Calculated properties

Zr2Sc3N4(10-11) surface (R-3m), thickness t = 5.5 Å by DFT (r2SCAN) => work function 3.5 eV
WMo2Si6 (Fmmm), (001) surface, 13.6 Å film by hybrid DFT (HSE06) => work function 4.1 eV
AlZr2Si2(010) surface (C2/c), thickness t = 7.8 Å by hybrid DFT (HSE06) (remark: doubtful: the k-mesh, or the interpolation on it, may be too coarse) => work function 3.8 eV
Sc4PS4 (I4/m), (110) surface, 5.8 Å film by DFT (PBEsol) => work function 3.8 eV
Ag2La4O(100) surface (I4/mmm), thickness t = 12.4 Å by r2SCAN+D4 => work function 2.6 eV
Ir3RuLa2(10-10) surface (P63/mmc), thickness t = 14.1 Å by DFT (PBEsol) => work function 2.9 eV
NiIrMo2Ge2(001) surface (P-4m2), thickness t = 12.6 Å by hybrid DFT (HSE06) => work function 4.1 eV
RhIr2(100) surface (I4/mmm), thickness t = 5.4 Å by DFT (r2SCAN) => work function 5.0 eV
Ag3CuIn (Pnma), (100) surface, 7.0 Å film by hybrid DFT (HSE06) => work function 4.0 eV
Zn2AuY3(11-20) surface (P-3m1), thickness t = 5.0 Å by DFT (PBEsol) => work function 3.4 eV
HfMoGe (Pnma), (100) surface, 7.0 Å film by DFT (PBEsol) => work function 3.4 eV
SrIrZn2 (R-3m), (10-10) surface, 9.9 Å film by DFT (LDA) => work function 2.7 eV
PdZr2Si2(100) surface (Immm), thickness t = 3.8 Å by DFT (LDA) => work function 3.8 eV
PdY2Ge(001) surface (P21/m), thickness t = 14.5 Å by hybrid DFT (HSE06) => work function 2.4 eV
CuIr2Sr2Si3(010) surface (Amm2), thickness t = 6.3 Å by hybrid DFT (HSE06) => work function 3.7 eV
TaZrHf2Si2(110) surface (Fmm2), thickness t = 6.7 Å by DFT (r2SCAN) => work function 3.5 eV